DFT results

When Zn4Si (zinc silicide) (I-42m) is calculated with HSE06, the N(E) within ~0.2 eV of EF is 0.247 states/eV per atom. When TiCuGaAl (Pmmm) is calculated with LDA, the N(E) within ~0.2 eV of EF is 0.423 states/eV per atom and the average Fermi velocity is 4.735 10⁵ m/s. We ran mBEEF on La2Al2S (lanthanum aluminum sulfide) (R-3m) (lattice parameters set to La2Al2Se values) and found that its N(E) within ~0.2 eV of EF is 0.408 states/eV per atom. We ran r²SCAN on LiHg2TlSe2O2 (C2) and found that its N(E) within ~0.2 eV of EF is 0.065 states/eV per atom. When YRuGa intermetallic (P-6m2) is calculated with WC, the N(E) within ~0.2 eV of EF is 0.684 states/eV per atom and the average Fermi velocity is 4.566 10⁵ m/s. We ran rVV10 on VSnS2Se2 (Pm) (at 6 GPa) and found that its N(E) within ~0.2 eV of EF is 0.515 states/eV per atom, its degree of spin polarisation around EF is 39.86 % and its largest on-site spin moment is 0.715 μB. When RhPdCuAl intermetallic (F-43m) is calculated with r²SCAN, the N(E) within ~0.2 eV of EF is 0.259 states/eV per atom and the average Fermi velocity is 6.729 10⁵ m/s. When W2Nb intermetallic (Cmmm) (lattice parameters set to W2Re values) is calculated with r²SCAN, the N(E) within ~0.2 eV of EF is 0.403 states/eV per atom. We ran SOGGA on Ta4W intermetallic (R-3m) (uniaxial strain ε = -3% along [11-20]) and found that its N(E) within ~0.2 eV of EF is 1.042 states/eV per atom and its uniaxial tensile stress (negative in compression) is -6.402 GPa. We ran r²SCAN on Ir2PdLi3 intermetallic (Cmmm) (lattice parameters set to Ir2PdZn3 values) and found that its N(E) within ~0.2 eV of EF is 0.836 states/eV per atom. When 1T-titanium diselenide (P-3m1) (+1.5% shear, axes [1-100] and [0001]) is calculated with rVV10, the N(E) within ~0.2 eV of EF is 0.337 states/eV per atom, the average Fermi velocity is 3.322 10⁵ m/s, the E(ε) − E(0) is 0.207 meV per atom and the shear stress is 0.196 GPa. When K2HfRuO6 (potassium hafnium ruthenium oxide) (Fm-3m) is calculated with LDA, the N(E) within ~0.2 eV of EF is 0.498 states/eV per atom and the largest on-site spin moment is 0.000 μB. When PbRu2O6 (lead ruthenium oxide) (P-31m) (lattice parameters set to PbMn2O6 values) is calculated with PBEsol+U+SOC, the N(E) within ~0.2 eV of EF is 0.626 states/eV per atom. When bcc barium (-1.5% (001) biaxial strain) is calculated with r2SCAN+D3(BJ)-ATM, the N(E) within ~0.2 eV of EF is 1.233 states/eV per atom, the average Fermi velocity is 4.051 10⁵ m/s, the orientationally averaged unscreened plasma frequency is 3.052 eV, the basal-plane Drude plasma energy ħω_p is 3.027 eV, the c-axis Drude plasma frequency is 3.100 eV and the ρ × λ (directional average) is 23.65 10⁻¹⁶ Ω m². When NaZr2BiTe2 (sodium zirconium bismuth telluride) (R-3m) is calculated with BEEF-vdW, the N(E) within ~0.2 eV of EF is 0.443 states/eV per atom. When Sn2GePb5 (P3m1) is calculated with LAK, the N(E) within ~0.2 eV of EF is 0.233 states/eV per atom.